Computed values

At the DFT (r2SCAN) level, Sn4MgS5 in I4/m shows a density of 4.569 g/cm³, a mean distance to the nearest neighbour of 2.622 Å, a lattice constant a of 9.141 Å, a lattice constant c of 5.736 Å and a mean distance from the S site to its 6 nearest neighbours of 2.894 Å.
According to rVV10, C28H10F8Se4 in P2_1/c has a theoretical smallest direct gap of 1.489 eV.
According to DFT (r2SCAN), MnCo4AgSe8 in F-43m has a formation energy of -0.4 eV per atom.
According to DFT (r2SCAN), Ga8P4As3Sb in P3m1 (lattice parameters set to In8P4As3Sb values) has a mean distance to the nearest neighbour of 2.581 Å and a mean distance from the Ga site to its 4 nearest neighbours of 2.627 Å.
According to r2SCAN+rVV10, Pt3Zr3Ge2Si in P-62m has a volume of 17 Å³ per atom.
According to DFT (LDA), antimony pentachloride (SbCl5) in P2_1/c has an electron effective mass of 1.01 electron masses.
At the vdW-DF-cx level, Ag3Ba2Se2S2 in I4/mmm shows a theoretical band gap of 0.0 eV.
According to rev-vdW-DF2, Nb2CN in P-3m1 has a density of states within about 0.4 eV of the Fermi level of 0.401 states/eV per atom.
At the rVV10 level, C5H10N2O6 in P21 (at 8 GPa) (remark: doubtful: the cell isn't fully relaxed) shows a theoretical smallest direct gap of 4.500 eV.
At the DFT (PBEsol) level, Ga3Y in Pm-3m ((001) biaxial strain, ε = -2%) shows a volume of 18 Å³ per atom.
At the HSE06+BSE level, B1 calcium oxide (uniaxial strain ε = -1.2% along [110]) shows a binding energy of the lowest direct exciton of 0.472 eV, an energy of the lowest bright exciton of 5.171 eV and a refractive index at 589 nm with excitons of 2.018. Measurements on unstrained CaO (lime, Fm-3m) find a refractive index of 1.84 (average index).
At the DFT (r2SCAN) level, selenospinel Rh2CuSe4 ((100) biaxial strain, ε = -0.75%) shows a volume of 19 Å³ per atom.
According to vdW-DF-cx, Fe5In in Cmmm has a density of states within about 0.2 eV of the Fermi level of 0.862 states/eV per atom, a spin polarisation near the Fermi level of -32.94 % and a largest spin moment on one atom of 2.447 μB.
According to SevenNet-l3i5 (machine-learned potential), NbSi3C2Ge2 in P-4m2 has a formation energy of 0.1 eV per atom.
According to DFT (r2SCAN), BiZnSc in I4/mmm (lattice parameters set to TiZnBi values) has a density of states within about 0.2 eV of the Fermi level of 0.657 states/eV per atom.
According to DFT (r2SCAN), AgCu2AsS4 in Pmn21 has a lattice constant a of 7.722 Å, a lattice constant b of 6.433 Å, a lattice constant c of 6.262 Å, a density of 4.678 g/cm³ and a mean distance to the nearest neighbour of 2.274 Å.